We ran r2SCAN meta-GGA on largely disordered CaCd/a-HfO₂, with 7 O/nm² at the interface (remark: a learned potential made the glass) and found that its Φm of the separated electrode is 3.161 eV.

When Mg₂Y on top of 6H-SiC(0001) is calculated with r²SCAN with HSE06 band edges (remark: this method failed its lab check), the barrier height ΦBn is 1.93 eV and the barrier height ΦBp is 0.98 eV.

When CuGa₂ on top of GaN(0001) is calculated with r2SCAN meta-GGA, the interface energy is 0.90 J m-2.

We ran r²SCAN+rVV10 with HSE06 band edges on I4122 CdAs2(100) on R-3c Al2O3(0001) and found that its valence band lineup (CdAs₂ measured from Al₂O₃) is 4.41 eV and its conduction band lineup (CdAs₂ measured from Al₂O₃) is -2.88 eV.

When ZrB₁₂(110) [Fm3̄m] on a GaSb(110) [F4̄3m] substrate is calculated with r²SCAN+rVV10 (remark: this method failed a lab check: work of separation), the work of separation W_sep is 1.67 J m-2.

We ran r²SCAN with HSE06 band edges on Nb4N5 on SiGe(001) (remark: this method failed its lab check) and found that its barrier height ΦBn is 0.87 eV and its barrier height ΦBp is 0.17 eV.

When the BaTi₀.₇₅Hf₀.₂₅O₃/BaSnO₃ heterojunction (substrate: PbZr₀.₅Hf₀.₅O₃(001)) is calculated with a dielectric-dependent hybrid with spin–orbit coupling (remark: this method failed a lab check: barrier for electrons), the conduction band lineup (BaSnO3 measured from BaTi0.75Hf0.25O3) is -0.877 eV.

When the Al₀.₈₇₅Ga₀.₁₂₅As₀.₀₆₂₅Sb₀.₉₃₇₅/GaSb₀.₈₁₂₅As₀.₁₈₇₅ heterojunction (substrate: InAs(001)) is calculated with HSE06 with spin–orbit coupling, the conduction band lineup (GaSb0.8125As0.1875 measured from Al0.875Ga0.125As0.0625Sb0.9375) is -0.623 eV, the valence band lineup (Al0.875Ga0.125As0.0625Sb0.9375 measured from GaSb0.8125As0.1875) is -0.362 eV, the theoretical Eg(Al₀.₈₇₅Ga₀.₁₂₅As₀.₀₆₂₅Sb₀.₉₃₇₅) is 1.406 eV and the theoretical Eg(GaAs₀.₁₈₇₅Sb₀.₈₁₂₅) is 0.422 eV.

When NiAs on top of BP(001) is calculated with r²SCAN with HSE06 band edges (remark: this method failed a lab check: a barrier's change between two contacts on one III–V crystal; this method failed a lab check: a barrier's change between two nitrides or other such compounds on Si or Ge), the barrier height ΦBn is 1.37 eV and the barrier height ΦBp is 0.57 eV.

We ran r²SCAN+rVV10 on LaRhO₃(001) [Pnma] on a Cu₃TaSe₄(110) [P4̄3m] substrate and found that its work of separation W_sep is 1.39 J m-2, its closest atomic contact across the interface is 1.89 Å and its potential step due to the interface dipole is -0.45 eV.

When the AgYTe₂(101) [P4̄2₁m]/PbS(111) [Fm3̄m] interface is calculated with r²SCAN+rVV10 with HSE06 band edges, the valence band lineup (AgYTe₂ measured from PbS) is -0.85 eV.

We ran r²SCAN+rVV10 on Fd-3m HfMo2(110) on F-43m TiPtSn(110) (remark: this method failed a lab check: work of separation) and found that its work of separation W_sep is 3.85 J m-2.

We ran r²SCAN+rVV10 on C2/c Nb2O5(100) on Pnma LaBO3(011) and found that its work of separation W_sep is 1.00 J m-2, its closest atomic contact across the interface is 2.11 Å and its potential step due to the interface dipole is 1.49 eV.

We ran r²SCAN+rVV10 on FePt(001) [P4/mmm] on a CaMoO₄(001) [I4₁/a] substrate and found that its closest atomic contact across the interface is 1.98 Å and its potential step due to the interface dipole is 0.29 eV.

We ran HSE06 hybrid DFT on nitrogen replacing silicon at the interface between Sc₃Si₅(112̄0) and Si(001) (1.12×10¹⁴/cm²) (remark: another sort of site lies lower; a coarse k-mesh; an idealized interface; the same calculation in r2SCAN failed its lab check) and found that its ΔΦBn (doped − undoped) is 0.05 eV.

We ran HSE06 hybrid DFT on the AlInP₂(100) [P4̄m2] [zincblende (110)]/AlInAs₂(112) [P4̄m2] [zincblende (110)] interface, fit 3 (remark: not checked against measurements) and found that its valence band lineup (AlInP₂ measured from AlInAs₂) is -0.53 eV and its conduction band lineup (AlInP₂ measured from AlInAs₂) is 0.24 eV.

We ran r2SCAN meta-GGA on HfRu on top of AlN(0001̄) and found that its interface energy is 2.61 J m-2.

When NiSi(001) [Pnma] on a Sr₂ZnN₂(001) [I4/mmm] substrate is calculated with r²SCAN+rVV10 (remark: this method failed a lab check: work of separation), the work of separation W_sep is 1.65 J m-2.

We ran r²SCAN+rVV10 with HSE06 band edges on the Zn₂PN₃(100) [Cmc2₁]/Ba₂ZrO₄(110) [I4/mmm] interface and found that its valence band lineup (Zn₂PN₃ measured from Ba₂ZrO₄) is 1.17 eV and its conduction band lineup (Zn₂PN₃ measured from Ba₂ZrO₄) is 0.77 eV.

When a-Hf₀.₈Ge₀.₂O₂/Si₃Ge is calculated with dielectric-dependent PBE0 (remark: a learned potential made the glass; this method failed its lab check), the theoretical forbidden gap width of the dielectric is 6.069 eV.

When HfH₂ on top of c-BN(001) is calculated with r²SCAN with HSE06 band edges (remark: this method failed its lab check), the barrier height ΦBn is 3.09 eV and the barrier height ΦBp is 2.69 eV.

When I-42m Cu2CdGeSe4(103) on R-3m Ba3P2O8(01-15) is calculated with r²SCAN+rVV10 with HSE06 band edges, the valence band lineup (Cu₂CdGeSe₄ measured from Ba₃P₂O₈) is 3.35 eV and the conduction band lineup (Cu₂CdGeSe₄ measured from Ba₃P₂O₈) is -2.88 eV.

When CoAs on GaN(000-1) is calculated with r2SCAN meta-GGA, the interface energy is 1.54 J m-2.

We ran r²SCAN with HSE06 band edges on CaSi on top of Si(001), with Zn segregation (remark: this method failed its lab check) and found that its barrier height ΦBn is 0.54 eV and its barrier height ΦBp is 0.58 eV.

When Cu₃Sn(001) [Pmmn] on a GeO₂(101) [P4₂/mnm] substrate is calculated with r²SCAN+rVV10 (remark: this method failed a lab check: work of separation), the work of separation W_sep is 0.94 J m-2.

When Pd₃Sn on top of N-terminated diamond(001) is calculated with r²SCAN with HSE06 band edges (remark: this method failed its lab check), the barrier height ΦBn is 3.42 eV and the barrier height ΦBp is 1.87 eV.

When Ti₂C(100) [Fd3̄m] on a LaSeF(101̄0) [P6₃/mmc] substrate is calculated with r²SCAN+rVV10 (remark: this method failed a lab check: work of separation), the work of separation W_sep is 0.91 J m-2.

We ran r²SCAN+rVV10 with HSE06 band edges on the BeTe(110) [F4̄3m]/AlInP₂(100) [P4̄m2] [zincblende (110)] interface, fit 3 (remark: this method missed its lab check) and found that its valence band lineup (BeTe measured from AlInP₂) is 0.23 eV and its conduction band lineup (BeTe measured from AlInP₂) is 0.43 eV.

We ran r²SCAN+rVV10 on Be(0001) [P6₃/mmc] on a MgO(100) [Fm3̄m] substrate and found that its closest atomic contact across the interface is 1.57 Å and its potential step due to the interface dipole is 1.48 eV.

When TaS₂(0001) [P6₃/mmc] on a CdCl₂(0001) [R3̄m] substrate is calculated with r²SCAN+rVV10 (remark: this method failed a lab check: work of separation), the work of separation W_sep is 0.22 J m-2.

When Si→C substitution at the CoSi₂(001)/Si(001) interface (0.5 ML Co model) (1.69×10¹⁴/cm²) is calculated with r2SCAN meta-GGA (remark: another sort of site lies lower; the contact is strongly strained; a lone dopant may differ; an idealized interface; this method failed its lab check), the relative energy when substituting for Si in the bulk-like region of Si (main interface site = 0) is 0.14 eV, the ΔE (substituting for Si in Si atomic layer 7, with respect to the main interfacial site) is 0.08 eV, the substitutional impurity energy in the third atomic plane of silicon, referenced to the principal interface site is 0.08 eV, the E_rel (substitutional, Si atomic layer 2, main interface site = 0) is 0.00 eV, the ΔE vs. main interface site (Si site, atomic layer 1 of Si) is 0.19 eV and the interfacial interstitial energy relative to the main interface site is -0.10 eV.

We ran r²SCAN+rVV10 on Pna21 LiB3O5(100) on P63/mmc MgMoN2(0001) and found that its work of separation W_sep is 2.11 J m-2, its closest atomic contact across the interface is 1.43 Å and its potential step due to the interface dipole is -0.15 eV.